When the C_N-Ca_Al complex in wurtzite aluminum nitride in P6_3mc is calculated with PBE0, the acceptor ionization energy (0/-1) is 1.74 eV and the double acceptor level (-1/-2) above Ev is 3.66 eV.
When Ir_Hf in ferroelectric orthorhombic hafnium oxide is calculated with hybrid DFT (HSE06), the emission bandwidth at 300 K for electron capture by a center of charge 0 is 0.67 eV.
We ran hybrid DFT (HSE06) on a (21-1)-oriented O5 Sc2 Se1 surface in P2_1/c (top layer OSe (out of Sc2OSe), then O, half a layer of O, half a layer of O, O, 2 O, O, 2 Sc (out of Sc2OSe) and Sc2OSe, from the bulk band edges) and found that its E_vac − E_CBM is 1.80 eV.
When the (10-11) surface of Y3Co11B4 in P6/mmm (ending in Co over YCo3B and, on the other side, ending in YCo3B over Co) is calculated with DFT (r2SCAN), the mean E_surf is 2.32 J m⁻² and the half the trace of the mean surface stress tensor (tensile positive) is 1.3 N/m.